Q: What does PBEsol give for ScZrRu$_{3}$Ni$_{3}$ in P$\bar{4}$m2 (at 7.5 GPa)?
A: The lattice constant a is 3.794 Å, the lattice constant c is 7.324 Å, the density is 9.692 g/cm³, the mean distance to the nearest neighbour is 2.616 Å, the shortest distance from Ru to its first shell of neighbours is 2.606 Å and the longest distance from Ru to its first shell of neighbours is 2.683 Å.